compound	system	theory	remark	result
a-SiO2/a-InGaZnO4 interface with a nearby oxygen vacancy	2-coordinated site (all Si) in amorphous SiO2, 5.6 Å away from interface 1	HISS	one site in one model; one charge is only metastable; a lower state of another sort isn't counted; not converged with the cell's size; the same calculation in HSE06 missed its lab check	defect level (+2/+1) above E_V of a-InGaZnO4 3.97 eV
substrate-free single-layer h-BN	one impact of a neutral 25 eV F atom, normal incidence on a 0 K slab, aimed 0.1 Å off the highest B, the path missing an B at the top by 0.10 Å and an N at the top by 1.38 Å, z measured downward from the host's highest atom, negative above it	r2SCAN molecular dynamics	one trajectory, not a mean	projectile depth at 0.6 fs -3.06 Å; projectile depth at 4.5 fs -2.43 Å; projectile depth at 8.4 fs -1.80 Å; projectile depth at 12.3 fs -1.18 Å; projectile depth at 14.7 fs -0.91 Å; projectile depth at 28.1 fs -0.95 Å